First-principles data

formula  space group  case  functional  mean density of states in a window of roughly ±0.4 eV centred on EF [states/eV per atom]
WMo6CrN8  Pm  +2% biaxial strain in the (001) plane, other dimensions held  r²SCAN  0.464